DFT results

| formula | case | theory | carbon-13 contact hyperfine coupling [MHz] | axial component b of the carbon-13 hyperfine tensor (A∥ = a + 2b) [MHz] | spin-up minus spin-down electron count in the atom's Voronoi cell [electrons] |
|---|---|---|---|---|---|
| 4H-SiC | N interstitial (N_{i}), 4H polytype, charge +2, spin 1/2, about Cs symmetry, nucleus: C with 1 N at 1.27 Å and 2 Si at 1.90 Å, 1.27 Å from the atom with the most spin | DD-PBE0 on HSE06 geometries | -23.3 | 20.7 | 0.158 |